{"compound": "CsAgI2 (cesium silver iodide)", "space_group": "Cmcm, #63", "method": "the RPA on the volume (on r2SCAN's orbitals)", "RPA equilibrium volume [Å³ per atom]": 39.94}